Relaxed structures from a DFT study of the L10 TiAl(101) / 7.2 Cl atoms per nm² / L10 TiAl(101) junction

They can include metastable forms and reference structures, such as a clean host or a free molecule. Learned potentials proposed many of the starting structures, and made any amorphous part.

The stack (Al51Cl5Ti51), relaxed in r2SCAN under constraints:
107
Lattice="7.4861 0 0 -3.077 9.2796 0 0 0 38" pbc="T T F"
Ti 4.133 0.444 6.5
Al 6.82 1.372 6.5
Ti 2.021 2.3 6.5
Al 4.707 3.228 6.5
Ti -0.092 4.156 6.5
Al 2.595 5.084 6.5
Ti 5.282 6.012 6.5
Al 0.482 6.94 6.5
Ti 3.169 7.868 6.5
Al -1.63 8.796 6.5
Al 5.764 0.17 8.812
Ti 0.964 1.098 8.812
Al 3.651 2.026 8.812
Ti 6.338 2.954 8.812
Al 1.538 3.882 8.812
Ti 4.225 4.81 8.812
Al -0.574 5.738 8.812
Ti 2.113 6.666 8.812
Al 4.799 7.593 8.812
Ti 0 8.521 8.812
Al 2.595 0.838 11.124
Ti 5.276 1.75 11.114
Al 0.486 2.685 11.133
Ti 3.183 3.627 11.141
Al 5.868 4.532 11.121
Ti 1.057 5.453 11.117
Al 3.741 6.401 11.115
Ti -1.044 7.329 11.137
Al 1.637 8.249 11.122
Ti 4.312 9.181 11.1
Ti 4.236 0.546 13.407
Ti 2.123 2.435 13.438
Ti 5.351 6.082 13.385
Al 0.58 7.042 13.416
Ti 3.298 7.981 13.423
Al -1.551 8.906 13.412
Al 6.929 1.491 13.455
Al 4.821 3.331 13.471
Ti 0.017 4.32 13.457
Al 2.691 5.201 13.486
Al 0.137 8.677 15.591
Al 5.931 0.326 15.674
Al 3.828 2.183 15.682
Al 4.86 7.679 15.685
Ti 1.138 1.12 15.782
Ti -0.978 3.048 15.846
Al 1.661 3.988 15.75
Ti 4.347 4.959 15.781
Al -0.546 5.895 15.765
Ti 2.088 6.772 15.786
Ti -0.837 7.816 17.893
Ti 0.484 5.289 18.186
Cl -0.61 3.122 18.334
Cl 2.518 6.674 18.257
Cl 1.023 0.613 18.39
Cl 4.102 0.089 18.597
Cl 3.975 3.978 18.691
Ti 0.331 2.049 20.436
Ti 5.766 3.913 20.431
Ti 3.541 5.775 20.386
Al -1.155 6.651 20.384
Ti 1.44 7.579 20.351
Ti 2.459 0.193 20.519
Al 2.948 2.933 20.649
Al 5.202 1.088 20.702
Al 4.138 8.462 20.678
Al 0.934 4.808 20.775
Al 5.257 5.478 22.741
Al 1.98 1.75 22.85
Ti 4.67 2.67 22.793
Al -0.133 3.609 22.832
Al 3.115 7.313 22.808
Ti -1.663 8.244 22.838
Al 1.031 9.169 22.813
Ti 6.829 0.829 22.892
Ti 2.595 4.553 22.886
Ti 0.435 6.417 22.864
Ti 3.642 1.494 25.149
Al 6.313 2.418 25.15
Al 4.216 4.263 25.143
Ti 4.779 7.036 25.127
Ti 2.67 8.908 25.146
Al 0.953 0.549 25.16
Ti 1.509 3.336 25.156
Ti -0.589 5.211 25.153
Al 2.089 6.125 25.156
Al -0.024 7.987 25.154
Ti 2.58 0.284 27.458
Al 5.267 1.212 27.458
Ti 0.467 2.14 27.458
Al 3.154 3.068 27.458
Ti 5.841 3.996 27.458
Al 1.041 4.924 27.458
Ti 3.728 5.852 27.458
Al -1.071 6.78 27.458
Ti 1.616 7.708 27.458
Al 4.302 8.636 27.458
Al 4.21 0.01 29.77
Ti 6.897 0.938 29.77
Al 2.098 1.866 29.77
Ti 4.785 2.794 29.77
Al -0.015 3.722 29.77
Ti 2.672 4.649 29.77
Al 5.359 5.577 29.77
Ti 0.559 6.505 29.77
Al 3.246 7.433 29.77
Ti -1.553 8.361 29.77

The stack (Al51Cl5Ti51), relaxed in r2SCAN under constraints:
107
Lattice="7.4861 0 0 -3.077 9.2796 0 0 0 38" pbc="T T F"
Ti 4.133 0.444 6.5
Al 6.82 1.372 6.5
Ti 2.021 2.3 6.5
Al 4.707 3.228 6.5
Ti -0.092 4.156 6.5
Al 2.595 5.084 6.5
Ti 5.282 6.012 6.5
Al 0.482 6.94 6.5
Ti 3.169 7.868 6.5
Al -1.63 8.796 6.5
Al 5.764 0.17 8.812
Ti 0.964 1.098 8.812
Al 3.651 2.026 8.812
Ti 6.338 2.954 8.812
Al 1.538 3.882 8.812
Ti 4.225 4.81 8.812
Al -0.574 5.738 8.812
Ti 2.113 6.666 8.812
Al 4.799 7.593 8.812
Ti 0 8.521 8.812
Al 2.605 0.826 11.14
Ti 5.282 1.748 11.143
Al 0.493 2.67 11.127
Ti 3.187 3.623 11.137
Al 5.87 4.529 11.115
Ti 1.066 5.452 11.117
Al 3.741 6.395 11.117
Ti -1.056 7.312 11.11
Al 1.625 8.255 11.137
Ti 4.306 9.165 11.087
Al 4.838 3.355 13.45
Ti 0.025 4.26 13.412
Ti 5.368 6.098 13.379
Al 0.591 7.009 13.409
Ti 3.279 7.973 13.4
Al -1.562 8.905 13.388
Ti 4.222 0.541 13.531
Al 6.938 1.467 13.459
Ti 2.149 2.444 13.463
Al 2.689 5.206 13.501
Al -0.011 8.464 15.583
Al 5.978 0.296 15.696
Ti 1.201 1.188 15.718
Al 3.834 2.268 15.668
Al -0.528 5.791 15.676
Al 4.874 7.715 15.684
Ti -1.004 3.028 15.847
Al 1.607 4.031 15.792
Ti 4.293 4.972 15.819
Ti 2.095 6.806 15.874
Cl 2.946 1.221 17.64
Cl 6.34 2.788 18.254
Ti 2.789 3.544 18.27
Ti 0.292 4.825 18.262
Cl 4.285 5.354 18.304
Cl 1.353 7.125 18.289
Cl -2.046 8.679 19.034
Ti 6.129 2.993 20.646
Ti 1.814 6.639 20.636
Al 1.363 3.896 20.706
Ti 4.018 4.848 20.712
Ti -0.226 8.515 20.741
Ti 0.736 1.146 20.795
Al 3.431 2.071 20.776
Al -0.77 5.706 20.833
Al 5.489 0.184 20.859
Al 4.452 7.59 20.902
Al 2.401 0.85 23.038
Al 0.266 2.726 23.026
Al 5.648 4.561 23.039
Ti -1.274 7.345 23.035
Al 1.426 8.276 23.039
Ti 5.076 1.796 23.093
Ti 2.941 3.626 23.075
Ti 0.854 5.483 23.088
Al 3.512 6.404 23.084
Ti 4.131 9.238 23.106
Ti 4.032 0.593 25.387
Al 6.71 1.515 25.387
Ti 1.905 2.429 25.367
Al 4.595 3.37 25.381
Ti -0.203 4.287 25.368
Al 2.49 5.22 25.383
Ti 5.184 6.153 25.38
Al 0.376 7.079 25.374
Ti 3.061 8.005 25.384
Al -1.729 8.928 25.378
Al 5.663 0.307 27.689
Ti 0.864 1.235 27.689
Al 3.55 2.163 27.689
Ti 6.237 3.091 27.689
Al 1.438 4.019 27.689
Ti 4.125 4.947 27.689
Al -0.675 5.875 27.689
Ti 2.012 6.803 27.689
Al 4.699 7.731 27.689
Ti -0.101 8.659 27.689
Ti 7.293 0.033 30.001
Al 2.494 0.961 30.001
Ti 5.181 1.889 30.001
Al 0.382 2.817 30.001
Ti 3.068 3.745 30.001
Al 5.755 4.673 30.001
Ti 0.956 5.601 30.001
Al 3.642 6.529 30.001
Ti -1.157 7.456 30.001
Al 1.53 8.384 30.001

The stack (Al51Cl5Ti51), relaxed in r2SCAN under constraints:
107
Lattice="7.4861 0 0 -3.077 9.2796 0 0 0 38" pbc="T T F"
Ti 4.133 0.444 6.5
Al 6.82 1.372 6.5
Ti 2.021 2.3 6.5
Al 4.707 3.228 6.5
Ti -0.092 4.156 6.5
Al 2.595 5.084 6.5
Ti 5.282 6.012 6.5
Al 0.482 6.94 6.5
Ti 3.169 7.868 6.5
Al -1.63 8.796 6.5
Al 5.764 0.17 8.812
Ti 0.964 1.098 8.812
Al 3.651 2.026 8.812
Ti 6.338 2.954 8.812
Al 1.538 3.882 8.812
Ti 4.225 4.81 8.812
Al -0.574 5.738 8.812
Ti 2.113 6.666 8.812
Al 4.799 7.593 8.812
Ti 0 8.521 8.812
Al 2.602 0.835 11.136
Ti 5.274 1.744 11.137
Al 0.489 2.68 11.128
Ti 3.185 3.629 11.145
Al 5.87 4.521 11.112
Ti 1.057 5.457 11.114
Al 3.738 6.401 11.102
Ti -1.048 7.323 11.129
Al 1.623 8.259 11.126
Ti 4.315 9.182 11.085
Ti 5.36 6.078 13.347
Ti 2.125 2.432 13.448
Ti 0.019 4.292 13.432
Al 0.576 7.043 13.431
Ti 3.282 7.993 13.374
Al -1.543 8.907 13.409
Ti 4.204 0.528 13.503
Al 6.927 1.479 13.451
Al 4.815 3.318 13.484
Al 2.69 5.199 13.488
Al 4.835 7.676 15.553
Al 5.93 0.315 15.688
Al 3.808 2.193 15.738
Al -0.514 5.86 15.685
Ti 1.132 1.126 15.764
Ti -0.966 3.019 15.815
Al 1.678 4.018 15.776
Ti 4.382 4.984 15.808
Ti 2.148 6.809 15.754
Al 0.039 8.561 15.789
Ti -1.803 7.093 18.021
Ti 0.45 5.475 18.158
Cl -0.558 3.181 18.323
Cl 4.481 4.95 18.34
Cl 2.318 6.99 18.251
Cl 1.138 0.563 18.418
Cl 4.397 0.585 18.751
Ti 5.894 4.28 20.328
Ti 0.506 2.362 20.412
Ti 3.667 6.089 20.369
Ti 1.572 7.907 20.415
Ti 2.59 0.494 20.487
Al 5.315 1.466 20.648
Al 3.073 3.264 20.631
Al -0.992 6.952 20.553
Al 4.316 8.717 20.616
Al 1.055 5.108 20.756
Al 5.378 5.778 22.74
Al 4.23 0.213 22.782
Ti 6.936 1.117 22.765
Al 2.103 2.076 22.81
Ti 4.791 3.004 22.759
Al -0.014 3.906 22.802
Al 3.261 7.611 22.79
Ti -1.52 8.571 22.835
Ti 2.7 4.853 22.888
Ti 0.581 6.722 22.877
Al 1.062 0.864 25.123
Ti 3.753 1.796 25.11
Al 6.436 2.713 25.102
Ti 1.638 3.654 25.145
Al 4.34 4.565 25.123
Ti -0.468 5.509 25.129
Al 2.217 6.433 25.144
Ti 4.906 7.346 25.115
Al 0.1 8.297 25.14
Ti 2.793 9.213 25.102
Ti 2.701 0.589 27.431
Al 5.388 1.517 27.431
Ti 0.588 2.445 27.431
Al 3.275 3.373 27.431
Ti 5.962 4.301 27.431
Al 1.163 5.229 27.431
Ti 3.849 6.157 27.431
Al -0.95 7.085 27.431
Ti 1.737 8.013 27.431
Al 4.423 8.941 27.431
Al 4.332 0.315 29.743
Ti 7.018 1.243 29.743
Al 2.219 2.171 29.743
Ti 4.906 3.099 29.743
Al 0.106 4.027 29.743
Ti 2.793 4.955 29.743
Al 5.48 5.883 29.743
Ti 0.68 6.81 29.743
Al 3.367 7.738 29.743
Ti -1.432 8.666 29.743

The stack (Al50Cl5Ti50), relaxed in r2SCAN under constraints:
105
Lattice="7.4861 0 0 -3.077 9.2796 0 0 0 38" pbc="T T F"
Ti 4.133 0.444 6.5
Al 6.82 1.372 6.5
Ti 2.021 2.3 6.5
Al 4.707 3.228 6.5
Ti -0.092 4.156 6.5
Al 2.595 5.084 6.5
Ti 5.282 6.012 6.5
Al 0.482 6.94 6.5
Ti 3.169 7.868 6.5
Al -1.63 8.796 6.5
Al 5.764 0.17 8.812
Ti 0.964 1.098 8.812
Al 3.651 2.026 8.812
Ti 6.338 2.954 8.812
Al 1.538 3.882 8.812
Ti 4.225 4.81 8.812
Al -0.574 5.738 8.812
Ti 2.113 6.666 8.812
Al 4.799 7.593 8.812
Ti 0 8.521 8.812
Al 2.597 0.821 11.129
Ti 5.281 1.752 11.121
Al 0.485 2.676 11.117
Ti 3.16 3.598 11.114
Al 5.851 4.539 11.122
Ti 1.055 5.465 11.123
Al 3.744 6.388 11.123
Ti -1.066 7.312 11.118
Al 1.627 8.25 11.125
Ti 4.317 9.169 11.117
Ti 4.23 0.569 13.445
Al 6.922 1.476 13.441
Ti 2.122 2.405 13.436
Al 4.804 3.348 13.44
Ti -0.009 4.251 13.398
Ti 5.388 6.129 13.446
Ti 3.266 7.968 13.405
Al 2.694 5.192 13.467
Al 0.596 7.068 13.454
Al -1.538 8.906 13.469
Al 5.901 0.293 15.571
Al 1.669 4.031 15.592
Al -0.405 5.892 15.604
Al 3.813 2.222 15.681
Al -2.547 7.773 15.674
Ti 1.019 1.214 15.839
Ti 6.444 3.032 15.8
Ti 4.329 4.914 15.82
Ti 0.087 8.627 15.839
Ti 2.239 6.77 15.919
Cl -1.359 4.741 17.596
Cl 2.65 1.009 17.679
Cl -0.275 1.888 17.915
Cl 3.271 5.669 17.926
Cl 1.117 7.73 17.903
Ti 2.392 0.603 20.346
Ti 0.261 2.427 20.334
Ti 3.535 6.139 20.341
Ti 1.407 8.015 20.349
Al 5.03 1.489 20.448
Al 2.929 3.338 20.442
Ti 5.666 4.319 20.391
Al -1.308 7.068 20.428
Al 4.081 8.881 20.425
Al 0.821 5.169 20.454
Al 4.013 0.312 22.678
Ti 6.692 1.226 22.703
Al 1.902 2.171 22.673
Ti 4.59 3.098 22.724
Al -0.204 4.016 22.686
Ti 2.476 4.948 22.725
Al 5.163 5.887 22.679
Ti 0.351 6.791 22.709
Al 3.051 7.736 22.676
Ti -1.747 8.666 22.718
Ti 5.651 0.044 25.014
Al 0.848 0.969 25.014
Ti 3.536 1.896 25.012
Al 6.225 2.822 25.017
Ti 1.426 3.753 25.017
Al 4.111 4.68 25.02
Ti -0.689 5.608 25.015
Al 1.995 6.538 25.017
Ti 4.682 7.463 25.011
Al -0.115 8.39 25.015
Ti 2.485 0.7 27.326
Al 5.172 1.628 27.326
Ti 0.372 2.556 27.326
Al 3.059 3.484 27.326
Ti 5.746 4.412 27.326
Al 0.946 5.339 27.326
Ti 3.633 6.267 27.326
Al -1.166 7.195 27.326
Ti 1.52 8.123 27.326
Al 4.207 9.051 27.326
Al 4.115 0.425 29.638
Ti 6.802 1.353 29.638
Al 2.003 2.281 29.638
Ti 4.689 3.209 29.638
Al -0.11 4.137 29.638
Ti 2.577 5.065 29.638
Al 5.264 5.993 29.638
Ti 0.464 6.921 29.638
Al 3.151 7.849 29.638
Ti -1.648 8.777 29.638

The stack (Al52Cl5Ti52, net moment 0.1 μB), relaxed in r2SCAN under constraints:
109
Lattice="7.4861 0 0 -3.077 9.2796 0 0 0 38" pbc="T T F"
Ti 4.133 0.444 6.5
Al 6.82 1.372 6.5
Ti 2.021 2.3 6.5
Al 4.707 3.228 6.5
Ti -0.092 4.156 6.5
Al 2.595 5.084 6.5
Ti 5.282 6.012 6.5
Al 0.482 6.94 6.5
Ti 3.169 7.868 6.5
Al -1.63 8.796 6.5
Al 5.764 0.17 8.812
Ti 0.964 1.098 8.812
Al 3.651 2.026 8.812
Ti 6.338 2.954 8.812
Al 1.538 3.882 8.812
Ti 4.225 4.81 8.812
Al -0.574 5.738 8.812
Ti 2.113 6.666 8.812
Al 4.799 7.593 8.812
Ti 0 8.521 8.812
Al 2.588 0.836 11.139
Ti 5.288 1.763 11.105
Al 0.504 2.691 11.14
Ti 3.167 3.594 11.149
Al 5.867 4.539 11.12
Ti 1.074 5.483 11.127
Al 3.747 6.379 11.113
Ti -1.057 7.328 11.104
Al 1.628 8.256 11.105
Ti 4.314 9.169 11.122
Ti 4.28 0.583 13.396
Al -0.495 1.534 13.428
Al 4.858 3.351 13.448
Ti 5.395 6.172 13.426
Al 0.565 7.095 13.448
Ti 3.262 7.962 13.404
Al -1.515 8.98 13.437
Ti 0.045 4.323 13.452
Al 2.685 5.212 13.451
Ti 2.182 2.452 13.576
Al 6.002 0.378 15.501
Ti 4.31 4.947 15.632
Al -0.462 5.906 15.715
Ti 2.161 6.841 15.722
Al -2.483 7.828 15.654
Ti 0.116 8.76 15.722
Al 3.858 2.2 15.785
Ti -0.996 3.112 15.794
Al 1.645 4.026 15.888
Ti 1.067 1.314 16.185
Cl 3.862 6.542 17.41
Cl 1.407 8.28 17.713
Ti 5.446 1.279 18.022
Al 5.215 3.98 18.073
Al 2.981 2.485 18.316
Ti 0.252 2.897 18.488
Cl 0.17 0.411 18.562
Cl 1.2 5.245 18.874
Cl -1.168 7.091 19.07
Ti 4.788 2.931 20.518
Al 4.172 0.245 20.726
Ti 6.842 1.165 20.826
Al 2.012 2.101 20.834
Ti 2.652 4.786 20.76
Al 5.247 5.7 20.786
Ti 0.54 6.739 20.795
Ti -1.616 8.635 20.843
Al 3.148 7.584 20.909
Al -0.155 3.881 20.996
Ti 3.671 1.823 23.049
Al 0.994 0.918 23.105
Al 6.342 2.739 23.121
Ti 1.563 3.701 23.135
Al 4.265 4.575 23.064
Ti -0.531 5.574 23.081
Al 2.157 6.45 23.092
Ti 4.848 7.383 23.079
Al 0.052 8.345 23.067
Ti 2.719 9.225 23.11
Ti 2.66 0.666 25.402
Al 5.335 1.577 25.409
Ti 0.545 2.51 25.435
Al 3.234 3.435 25.401
Ti 5.916 4.372 25.397
Al 1.112 5.294 25.42
Ti 3.803 6.217 25.408
Al -0.997 7.159 25.406
Ti 1.682 8.072 25.415
Al 4.378 9.001 25.416
Al 4.292 0.386 27.722
Ti 6.979 1.313 27.722
Al 2.179 2.241 27.722
Ti 4.866 3.169 27.722
Al 0.067 4.097 27.722
Ti 2.753 5.025 27.722
Al 5.44 5.953 27.722
Ti 0.641 6.881 27.722
Al 3.328 7.809 27.722
Ti -1.472 8.737 27.722
Ti 5.922 0.111 30.035
Al 1.123 1.039 30.035
Ti 3.81 1.967 30.035
Al 6.496 2.895 30.035
Ti 1.697 3.823 30.035
Al 4.384 4.751 30.035
Ti -0.416 5.679 30.035
Al 2.271 6.607 30.035
Ti 4.958 7.535 30.035
Al 0.159 8.463 30.035

The stack (Al52Cl5Ti52, net moment 1.2 μB), relaxed in r2SCAN under constraints:
109
Lattice="7.4861 0 0 -3.077 9.2796 0 0 0 38" pbc="T T F"
Ti 4.133 0.444 6.5
Al 6.82 1.372 6.5
Ti 2.021 2.3 6.5
Al 4.707 3.228 6.5
Ti -0.092 4.156 6.5
Al 2.595 5.084 6.5
Ti 5.282 6.012 6.5
Al 0.482 6.94 6.5
Ti 3.169 7.868 6.5
Al -1.63 8.796 6.5
Al 5.764 0.17 8.812
Ti 0.964 1.098 8.812
Al 3.651 2.026 8.812
Ti 6.338 2.954 8.812
Al 1.538 3.882 8.812
Ti 4.225 4.81 8.812
Al -0.574 5.738 8.812
Ti 2.113 6.666 8.812
Al 4.799 7.593 8.812
Ti 0 8.521 8.812
Al 2.58 0.843 11.147
Ti 5.274 1.744 11.099
Al 5.869 4.513 11.115
Al 3.735 6.371 11.097
Ti -1.056 7.313 11.088
Al 1.613 8.25 11.106
Ti 4.302 9.161 11.112
Al 0.494 2.68 11.154
Ti 3.169 3.603 11.184
Ti 1.071 5.476 11.158
Ti 4.275 0.572 13.424
Al 6.953 1.485 13.427
Al 4.85 3.304 13.435
Ti 5.357 6.122 13.358
Ti 3.246 7.936 13.355
Al -1.527 8.937 13.415
Ti 0.021 4.283 13.486
Al 2.646 5.187 13.549
Al 0.537 7.094 13.466
Ti 2.131 2.448 13.656
Al 5.962 0.293 15.613
Ti 4.363 4.838 15.621
Al -2.53 7.753 15.581
Al -0.502 5.845 15.65
Ti 2.131 6.944 15.735
Al 3.806 2.124 15.806
Ti 6.481 3.009 15.785
Ti 0.07 8.765 15.78
Al 1.081 1.223 15.917
Ti 1.614 3.956 16.31
Cl 3.117 5.609 17.498
Cl 0.804 7.588 17.787
Ti 4.927 0.428 18.091
Al 4.801 3.213 18.061
Al 2.578 1.634 18.246
Ti -0.194 1.913 18.384
Cl 0.645 4.297 18.726
Cl 3.987 8.717 18.676
Cl -1.69 6.215 19.035
Ti 4.281 2.061 20.501
Ti 2.119 3.893 20.69
Ti 0.026 5.833 20.745
Al 0.594 8.632 20.727
Al 1.529 1.199 20.769
Al 4.725 4.818 20.755
Ti -2.123 7.743 20.83
Ti 6.329 0.284 20.861
Al -0.654 2.971 20.933
Al 2.62 6.676 20.908
Ti 3.168 0.924 23.013
Al 3.742 3.683 23.028
Ti -1.051 4.671 23.03
Al -0.45 7.443 23.047
Al 0.498 0.019 23.091
Al 5.83 1.855 23.096
Ti 1.042 2.794 23.085
Al 1.637 5.545 23.069
Ti 4.338 6.487 23.056
Ti 2.219 8.326 23.105
Al 4.81 0.669 25.384
Ti 0.026 1.599 25.404
Al 2.708 2.523 25.366
Ti 5.398 3.465 25.362
Al 0.592 4.382 25.385
Ti 3.282 5.313 25.382
Al -1.51 6.251 25.375
Ti 1.164 7.166 25.397
Al 3.865 8.096 25.395
Ti -0.933 9.036 25.377
Ti 6.45 0.396 27.695
Al 1.651 1.324 27.695
Ti 4.337 2.252 27.695
Al -0.462 3.18 27.695
Ti 2.225 4.108 27.695
Al 4.912 5.036 27.695
Ti 0.112 5.964 27.695
Al 2.799 6.892 27.695
Ti -2 7.82 27.695
Al 0.686 8.748 27.695
Al 0.594 0.122 30.007
Ti 3.281 1.05 30.007
Al 5.968 1.978 30.007
Ti 1.169 2.906 30.007
Al 3.855 3.834 30.007
Ti -0.944 4.762 30.007
Al 1.743 5.69 30.007
Ti 4.429 6.618 30.007
Al -0.37 7.546 30.007
Ti 2.317 8.474 30.007

The stack (Al53Cl5Ti53, net moment 16.8 μB), relaxed in r2SCAN under constraints:
111
Lattice="7.4861 0 0 -3.077 9.2796 0 0 0 38" pbc="T T F"
Ti 4.133 0.444 6.5
Al 6.82 1.372 6.5
Ti 2.021 2.3 6.5
Al 4.707 3.228 6.5
Ti -0.092 4.156 6.5
Al 2.595 5.084 6.5
Ti 5.282 6.012 6.5
Al 0.482 6.94 6.5
Ti 3.169 7.868 6.5
Al -1.63 8.796 6.5
Al 5.764 0.17 8.812
Ti 0.964 1.098 8.812
Al 3.651 2.026 8.812
Ti 6.338 2.954 8.812
Al 1.538 3.882 8.812
Ti 4.225 4.81 8.812
Al -0.574 5.738 8.812
Ti 2.113 6.666 8.812
Al 4.799 7.593 8.812
Ti 0 8.521 8.812
Al 2.593 0.837 11.116
Al 0.5 2.677 11.142
Al 5.872 4.52 11.134
Ti 1.058 5.456 11.131
Al 3.736 6.387 11.114
Ti -1.055 7.318 11.108
Al 1.614 8.246 11.104
Ti 4.292 9.169 11.093
Ti 5.288 1.756 11.163
Ti 3.184 3.613 11.155
Ti 4.247 0.543 13.437
Ti 5.349 6.09 13.387
Al 0.531 7.053 13.431
Ti 3.248 8 13.396
Al -1.516 8.956 13.361
Al 6.945 1.508 13.489
Ti 2.187 2.445 13.49
Al 4.865 3.331 13.52
Ti 0.045 4.264 13.477
Al 2.708 5.199 13.477
Al -2.489 7.792 15.465
Ti 2.133 6.875 15.631
Ti 1.156 1.243 15.747
Al -0.513 5.834 15.674
Ti 0.125 8.704 15.711
Al 5.968 0.379 15.783
Al 3.878 2.148 15.834
Al 1.689 4.067 15.837
Ti 4.328 4.864 15.794
Ti -0.881 3.124 16.026
Cl 3.781 6.638 17.345
Cl 0.818 7.522 17.736
Cl 1.692 0.354 17.978
Ti 2.327 2.636 18.167
Al 4.984 3.269 18.161
Ti 4.347 0.617 18.322
Al 0.233 4.371 18.423
Ti -0.37 1.692 18.569
Al 3.02 4.989 18.809
Cl 3.285 8.784 19.189
Cl -1.769 6.771 19.37
Ti 3.883 2.708 20.679
Al 1.189 1.814 20.937
Al -0.955 3.617 20.875
Ti 1.684 4.52 20.942
Al 0.239 9.225 21.047
Ti 5.953 0.9 21.105
Al 4.388 5.43 21.135
Ti -0.293 6.411 21.141
Ti -2.474 8.348 21.079
Al 2.27 7.221 21.161
Ti 2.784 1.53 23.249
Al 0.114 0.608 23.329
Al 5.444 2.467 23.275
Ti 0.626 3.351 23.283
Al 3.34 4.277 23.294
Ti -1.412 5.24 23.316
Ti 3.988 7.09 23.333
Al -0.821 8.035 23.325
Ti 1.842 8.912 23.346
Al 1.288 6.109 23.372
Ti 1.766 0.337 25.62
Al 4.432 1.261 25.619
Ti -0.36 2.189 25.633
Al 2.324 3.109 25.61
Ti 5.022 4.045 25.607
Al 0.227 4.96 25.643
Al -1.878 6.832 25.642
Al 3.49 8.692 25.643
Ti 2.919 5.908 25.653
Ti 0.797 7.749 25.657
Al 3.391 0.055 27.945
Ti 6.078 0.983 27.945
Al 1.279 1.911 27.945
Ti 3.966 2.839 27.945
Al -0.834 3.767 27.945
Ti 1.853 4.695 27.945
Al 4.54 5.623 27.945
Ti -0.26 6.551 27.945
Al 2.427 7.479 27.945
Ti -2.372 8.407 27.945
Al 0.223 0.709 30.257
Ti 2.909 1.637 30.257
Al 5.596 2.565 30.257
Ti 0.797 3.493 30.257
Al 3.483 4.421 30.257
Ti -1.316 5.349 30.257
Al 1.371 6.277 30.257
Ti 4.058 7.205 30.257
Al -0.742 8.133 30.257
Ti 1.945 9.061 30.257

One of the parted halves (Al25Cl3Ti25), relaxed in r2SCAN with the first 20 atoms held:
53
Lattice="7.4861 0 0 -3.077 9.2796 0 0 0 38" pbc="T T F"
Ti 4.133 0.444 6.5
Al 6.82 1.372 6.5
Ti 2.021 2.3 6.5
Al 4.707 3.228 6.5
Ti -0.092 4.156 6.5
Al 2.595 5.084 6.5
Ti 5.282 6.012 6.5
Al 0.482 6.94 6.5
Ti 3.169 7.868 6.5
Al -1.63 8.796 6.5
Al 5.764 0.17 8.812
Ti 0.964 1.098 8.812
Al 3.651 2.026 8.812
Ti 6.338 2.954 8.812
Al 1.538 3.882 8.812
Ti 4.225 4.81 8.812
Al -0.574 5.738 8.812
Ti 2.113 6.666 8.812
Al 4.799 7.593 8.812
Ti 0 8.521 8.812
Al 2.596 0.816 11.121
Ti 5.274 1.75 11.11
Al 0.477 2.684 11.118
Ti 3.159 3.597 11.114
Al 5.85 4.538 11.14
Ti 1.059 5.459 11.117
Al 3.75 6.387 11.139
Ti -1.061 7.308 11.115
Al 1.632 8.245 11.12
Ti 4.316 9.175 11.118
Ti 4.246 0.577 13.43
Al 6.914 1.483 13.432
Ti 2.115 2.402 13.417
Al 4.805 3.363 13.431
Ti 0.019 4.291 13.443
Al 0.59 7.065 13.414
Ti 3.286 7.984 13.442
Al -1.524 8.905 13.413
Al 2.703 5.178 13.463
Ti 5.397 6.138 13.51
Al 5.896 0.33 15.732
Ti 1.047 1.187 15.698
Al 3.796 2.194 15.683
Ti 6.424 3.04 15.7
Al 1.657 3.998 15.702
Ti 2.182 6.762 15.7
Al -2.546 7.77 15.72
Ti 0.073 8.603 15.684
Ti 4.295 4.88 15.837
Al -0.396 5.918 15.76
Cl 2.669 0.891 17.546
Cl -1.447 4.447 17.615
Cl 3.664 6.595 17.593

One of the parted halves (Al27Cl2Ti27), relaxed in r2SCAN with the first 20 atoms held:
56
Lattice="7.4861 0 0 -3.077 9.2796 0 0 0 38" pbc="T T F"
Al 4.292 0.386 27.722
Ti 6.979 1.313 27.722
Al 2.179 2.241 27.722
Ti 4.866 3.169 27.722
Al 0.067 4.097 27.722
Ti 2.753 5.025 27.722
Al 5.44 5.953 27.722
Ti 0.641 6.881 27.722
Al 3.328 7.809 27.722
Ti -1.472 8.737 27.722
Ti 5.922 0.111 30.035
Al 1.123 1.039 30.035
Ti 3.81 1.967 30.035
Al 6.496 2.895 30.035
Ti 1.697 3.823 30.035
Al 4.384 4.751 30.035
Ti -0.416 5.679 30.035
Al 2.271 6.607 30.035
Ti 4.958 7.535 30.035
Al 0.159 8.463 30.035
Cl 3.652 7.424 16.926
Cl 1.283 5.629 18.61
Ti 1.965 8.024 18.613
Ti 4.488 8.92 18.554
Al 2.825 0.327 18.681
Al 5.283 1.436 18.696
Ti 2.594 4.997 20.641
Al 2.031 2.114 20.66
Al 5.292 5.841 20.72
Ti 6.829 1.152 20.841
Al -0.194 3.889 20.817
Ti 0.565 6.755 20.787
Al 4.238 0.224 20.894
Ti 4.665 3.092 20.856
Al 3.323 7.729 20.853
Ti -1.522 8.621 20.906
Ti 1.571 3.708 22.994
Al 1.009 0.941 23.106
Ti 3.661 1.827 23.102
Al 6.35 2.787 23.11
Al 4.251 4.657 23.067
Ti -0.535 5.547 23.074
Al 2.182 6.483 23.078
Al 0.08 8.313 23.13
Ti 4.874 7.427 23.154
Ti 2.753 9.277 23.176
Ti 2.659 0.643 25.411
Al 5.331 1.596 25.428
Ti 0.539 2.515 25.376
Al 3.217 3.447 25.39
Ti 5.909 4.384 25.424
Al 1.12 5.287 25.382
Ti 3.807 6.229 25.415
Al -0.981 7.138 25.423
Ti 1.704 8.074 25.433
Al 4.386 9.012 25.435
